First-principles data

Within rev-vdW-DF2, the Si-terminated hexagonal MoSi2(10-11) surface with one Si atom 0.6 Å below it replaced by Rh is found to have a height of Rh above the clean surface's top atoms of -0.36 Å, a displacement of Rh from the lattice site of 0.25 Å, a distance from Rh to the nearest Si of 2.39 Å, a distance from Rh to the nearest Mo of 2.77 Å, a Bader charge of Rh of -0.57 e and a largest displacement of a host atom of 0.18 Å.